First-principles data

clean anatase TiO2(101), surface Ti atom (bonded to 5 O, and to F of the adsorbate; 0.7 Å below the adsorbate-free surface's top heavy atom) beside intact adsorbed XeF2, adsorbed at a surface density of 0.86 × 10¹⁴ per cm² by r2SCAN+rVV10 (remark: at best metastable, as a reacted form is lower) → Ti-O bond length (min) 1.83 Å, largest bond length d(Ti–O) 2.06 Å, substrate–adsorbate bond distance d(Ti–F) 2.17 Å
(0001) face of beta-Si3N4 bearing 6.0 NH2 and 6.0 NH species per square nanometre, Ti atom (bonded to 4 O, and to N of the surface) of intact adsorbed Ti(OMe)4, adsorbed at a surface density of 0.67 × 10¹⁴ per cm² by r2SCAN+rVV10 → Ti-O bond length (min) 1.83 Å, largest bond length d(Ti–O) 1.87 Å, bond length between adsorbate Ti and surface N 2.27 Å, height z (z = 0 at the top heavy atom of the adsorbate-free surface) 2.2 Å